formula  space group  method  spin contribution to the magnetization [T]
Mg2Ni6N  Fm-3m  r²SCAN + SOC  0.08
BiEu$_{2}$Rb$_{2}$Sb  P4mm  r²SCAN + SOC  0.62